Q: What does MACE-MPA-0 (machine-learned potential) give for Pb2ZrTiO6 [Pmm2] (+0.5% biaxial strain in the (010) plane) (remark: doubtful: it relaxed to a cell whose proportions differ from the given one's by over 8%)?
A: The volume is 15 Å^3/atom.

Task: estimate the DFT (PBE) result for Mo4S3Se3Te2 [P3m1] (+2.4% biaxial strain in the (0001) plane).
Answer: calculated band-gap energy 0.0 eV